DFT results

Q: What does HSE06 give for a pair made of a substitutional Mg impurity at the Si site and F in an interstitial position in 4H-SiC (on the quasi-cubic site of Si, net spin 1 μB at charge 0 and 0 μB at charge -1) (remark: the carrier changes its orbital on the way; such barriers missed their lab check, and real ones can be far lower)?
A: The Marcus capture barrier (electron capture at charge 0) is 1.36 eV and the Marcus capture barrier (hole capture at charge -1) is 0.22 eV.

Q: What does r2SCAN-D4//ωB97X-D3(BJ) give for the gas-phase ligand-exchange reaction SiH(OCH3)3 + BH3 → SiH2(OCH3)2 + BH2OCH3 (remark: not checked against measurements)?
A: The activation enthalpy at 298 K (from separated reactants, singlet path) is -17.4 kJ/mol.